Computed values

r2SCAN with HSE06 band edges predicts that the a-SiO2/Si(111) insulator-semiconductor interface (remark: the glass was annealed by switching bonds; doubtful; this method missed its lab check) has an internal photoemission threshold of 3.82 eV.